{"formula": "the gas-phase reaction LaCp3(thf) → LaCp3 + THF", "case": "thf: tetrahydrofuran", "xc": "a collision-limit estimate on ωB97M(2)//PBE0-D3(BJ)", "remark": "not checked against measurements", "log10 of the upper-bound first-order rate constant (s⁻¹) in the high-pressure limit at 200 °C": 9.7, "log10 of the upper-bound first-order rate constant (s⁻¹) in the high-pressure limit at 300 °C": 11.3, "log10 of the upper-bound first-order rate constant (s⁻¹) in the high-pressure limit at 400 °C": 12.3}
{"formula": "the gas-phase reaction GaH2 → GaH + H", "xc": "a collision-limit estimate on ωB97M-V//PBE0-D3(BJ)", "remark": "not checked against measurements", "log10 of the upper-bound first-order rate constant (s⁻¹) in the high-pressure limit at 200 °C": -2.8, "log10 of the upper-bound first-order rate constant (s⁻¹) in the high-pressure limit at 300 °C": 0.4, "log10 of the upper-bound first-order rate constant (s⁻¹) in the high-pressure limit at 400 °C": 2.6}
{"formula": "the gas-phase reaction YCl2Br → YCl2 + Br", "xc": "a collision-limit estimate on CCSD(T)//PBE0-D3(BJ)", "remark": "not checked against measurements", "log10 of the upper-bound first-order rate constant (s⁻¹) in the high-pressure limit at 200 °C": -33.3, "log10 of the upper-bound first-order rate constant (s⁻¹) in the high-pressure limit at 300 °C": -24.6, "log10 of the upper-bound first-order rate constant (s⁻¹) in the high-pressure limit at 400 °C": -18.5}
{"formula": "the gas-phase reaction NbO(NH2)3 → NbO(NH2)2 + NH2", "xc": "a collision-limit estimate on CCSD(T)//PBE0-D3(BJ)", "remark": "not checked against measurements", "log10 of the upper-bound first-order rate constant (s⁻¹) in the high-pressure limit at 200 °C": -24.7, "log10 of the upper-bound first-order rate constant (s⁻¹) in the high-pressure limit at 300 °C": -17.3, "log10 of the upper-bound first-order rate constant (s⁻¹) in the high-pressure limit at 400 °C": -12.1}
{"formula": "gas-phase reaction ZnMe(NCO) → ZnMe + NCO", "xc": "a collision-limit estimate on r2SCAN-D4//PBE0-D3(BJ)", "remark": "not checked against measurements", "log10 of the upper-bound first-order rate constant (s⁻¹) in the high-pressure limit at 200 °C": -30.1, "log10 of the upper-bound first-order rate constant (s⁻¹) in the high-pressure limit at 300 °C": -21.7, "log10 of the upper-bound first-order rate constant (s⁻¹) in the high-pressure limit at 400 °C": -15.9}
{"formula": "the gas-phase reaction [Ti(NH2)4]2 → 2 Ti(NH2)4", "xc": "a collision-limit estimate on ωB97M-V//PBE0-D3(BJ)", "remark": "not checked against measurements; unsure, as CCSD(T) disagrees; at the collision or kT/h limit", "log10 of the upper-bound first-order rate constant (s⁻¹) in the high-pressure limit at 400 °C": 13.1}
{"formula": "the gas-phase reaction Ta(NEt)F3 → Ta(NEt)F2 + F", "xc": "a collision-limit estimate on PBE0-D3(BJ)", "remark": "not checked against measurements", "log10 of the upper-bound first-order rate constant (s⁻¹) in the high-pressure limit at 200 °C": -49.8, "log10 of the upper-bound first-order rate constant (s⁻¹) in the high-pressure limit at 300 °C": -38.1, "log10 of the upper-bound first-order rate constant (s⁻¹) in the high-pressure limit at 400 °C": -29.9}
{"formula": "the gas-phase reaction SnF4 → SnF3 + F", "xc": "a collision-limit estimate on ωB97M(2)//PBE0-D3(BJ)", "remark": "not checked against measurements", "log10 of the upper-bound first-order rate constant (s⁻¹) in the high-pressure limit at 200 °C": -31.4, "log10 of the upper-bound first-order rate constant (s⁻¹) in the high-pressure limit at 300 °C": -22.9, "log10 of the upper-bound first-order rate constant (s⁻¹) in the high-pressure limit at 400 °C": -16.8}